rhombohedral O6RbScSe2 (R-3m) by r²SCAN => density 3.86 g/cm³, energy above competing phases 104 meV/atom, cohesive energy 4.47 eV/atom